Calculated properties

Si0.5Ge0.5(100)-(2×1), with one F on each dimer atom, etch step F2(g) → F (on a further Ge and a further Si) + F (on the site's neighbour Si), with the surface's Ge-Si parted (the first reaction of F2 near the Ge-Si back bond of (*Ge)(*Si)(*SiF)GeF), at a site with one Ge that starts bonded to F at 1.75, Si at 2.40, Si at 2.47 and Ge at 2.44 Å, 1.22 nm² cell by r2SCAN+rVV10 (remark: its k-points omit Γ, so the gap may be too wide; one random arrangement of the alloy; the saddle may be that of another motion) → theoretical gap of the thin slab with its surface states (at the transition state) 1.06 eV
(2×1) Si(100) with one hydrogen atom chemisorbed on each atom of the surface dimers, etch step (*Si)2(*SiH)SiBr + Br2(g) → (*Si)2SiBr2 + *SiHBr (Br2 breaking the Si-Si dimer bond), 1.18 nm² surface cell by HSE06-D3(BJ)//r2SCAN+rVV10 (remark: its k-points omit Γ, so the gap may be too wide; the molecule's second half may instead land elsewhere or escape) → theoretical gap of the thin slab with its surface states (with the products adsorbed) 2.15 eV
(101)-oriented alpha-cristobalite SiO₂ with a silanol number of 4.9 OH/nm2 (all single silanols), reaction O-InMe2* + H2Se → O-InMe(SeH)* + CH4 (co-reactant's ligand exchange; following O-H* + InMe3 → O-InMe2* + CH4; the grafted In is bonded to one O and one OH of the surface), 1.63 nm² supercell by HSE06-D3(BJ)//r2SCAN+rVV10 → theoretical gap of the thin slab with its surface states (before the step) 5.89 eV, highest occupied level of the slab (before the step, relative to vacuum) -7.14 eV, lowest unoccupied level of the slab (before the step, relative to vacuum) -1.25 eV, theoretical gap of the thin slab with its surface states (at the transition state) 5.47 eV, theoretical gap of the thin slab with its surface states (after the step, with any gaseous product gone) 5.41 eV, highest occupied level of the slab (after the step, with any gaseous product gone, relative to vacuum) -6.97 eV
H/Ge(110) at a coverage of one H on every top-layer Ge atom, etch step (*Ge)(*GeH)2GeH + Br2(g) → (*Ge)(*GeH)GeHBr + *GeHBr (Br2 breaking the Ge-Ge chain bond), 1.36 nm² surface cell by HSE06-D3(BJ)//r2SCAN+rVV10 (remark: its k-points omit Γ, so the gap may be too wide) → theoretical gap of the thin slab with its surface states (before the step) 2.47 eV, highest occupied level of the slab (before the step, relative to vacuum) -5.13 eV, lowest unoccupied level of the slab (before the step, relative to vacuum) -2.66 eV, theoretical gap of the thin slab with its surface states (after the step, with any gaseous product gone) 2.27 eV, highest occupied level of the slab (after the step, with any gaseous product gone, relative to vacuum) -5.52 eV, lowest unoccupied level of the slab (after the step, with any gaseous product gone, relative to vacuum) -3.25 eV
bare AlN (112̄0) surface, reaction C3H8(g) → CH(CH3)2* + H* (dissociative adsorption; CH(CH3)2 goes to the Al atom and H to the N atom) at two bonded surface atoms (bare Al and bare N), 1.07 nm² supercell by HSE06-D3(BJ)//r2SCAN+rVV10 (remark: its k-points omit Γ, so the gap may be too wide) → theoretical gap of the thin slab with its surface states (before the step) 4.75 eV, highest occupied level of the slab (before the step, relative to vacuum) -6.55 eV, lowest unoccupied level of the slab (before the step, relative to vacuum) -1.80 eV, theoretical gap of the thin slab with its surface states (at the transition state) 4.30 eV, theoretical gap of the thin slab with its surface states (with the products adsorbed) 3.93 eV